Simulation summary

Compound & Space group & Case & Method & Remark & Result \\
\hline
tetragonal TiNi₄As₂ & P4₂/mnm & C in an interstitial position & DFT (r2SCAN) & - & E_bind (single C interstitial) -1.93 eV; relaxation volume Ω_rel of an interstitial carbon atom 6.7 Å3; M_tot(host cell + one C atom) − M_tot(host cell) -3.24 Bohr magnetons \\
(110)-oriented triclinic La₈Ta₇PO₃₂ surface & P1 & - & DFT (r2SCAN) & - & surface formation energy 0.94 J m⁻² \\
(001)-oriented orthorhombic SrCaNF surface & Pmmn & - & DFT (r2SCAN) & - & VBM depth below vacuum (semi-local functional) 1.60 eV; electron affinity (semilocal DFT) -0.33 eV \\
monoclinic MgNi₂VW₂O₁₂ & P2/c & - & DFT (r2SCAN) & - & net magnetization 0.00 Bohr magnetons per atom \\
monoclinic TlMg₇RhSn₁₅O₄₀ & Pm & - & DFT (r2SCAN) & - & ΔEf -1.96 eV per atom \\
Ca8Gd15AuO32 & R-3m & - & hybrid DFT (HSE06) & - & calculated energy band gap 2.30 eV \\
hexagonal KAuTe & P6₃/mmc & - & DFT (r2SCAN) & - & mass per unit volume 6.43 g cm⁻³; formation energy with respect to competing phases -54 meV/atom; cohesive energy per atom 2.95 eV per atom; N(EF) 0.02 per eV per atom \\
FeRhAl2 & I4/mmm & (112) surface & DFT (r2SCAN) & - & electron work function 4.73 eV \\
(0001)-oriented trigonal LiAsTeO₆ surface & P3̄1c & - & r²SCAN+rVV10 & - & electron affinity (semilocal DFT) 4.36 eV; VBM depth below vacuum (semi-local functional) 7.83 eV \\
monoclinic Pb₂LuTaO₆ & P2₁/c & - & r²SCAN+rVV10 & - & cell volume per atom 14.1 Å³/atom \\
MgNiIr & Cmcm & - & DFT (r2SCAN) & the magnetic order is undecided & max. atomic moment 0.27 Bohr magnetons; magnetization 0.00 T; abs(P(EF)) 0.00 %; energy of the lowest non-ferromagnetic order relative to the ferromagnetic state -1 meV per magnetic atom \\
rhombohedral BeGaPTe & R3m & - & hybrid DFT (HSE06) & - & calculated energy band gap 2.02 eV \\
Pd4Sb & P-1 & (010) surface & DFT (r2SCAN) & - & electron work function 4.84 eV \\
cubic Mg₂MoO₄ & Fd3̄m & - & r²SCAN+U & - & shear modulus G 61 GPa; Young modulus 163 GPa \\
rhombohedral Lu₆WO₁₂ & R3̄ & - & hybrid DFT (HSE06) & - & calculated energy band gap 4.32 eV \\
rhombohedral Cu₅₆Au₁₂Si₉ & R3̄ & - & DFT (r2SCAN) & - & net magnetization 0.00 Bohr magnetons per atom \\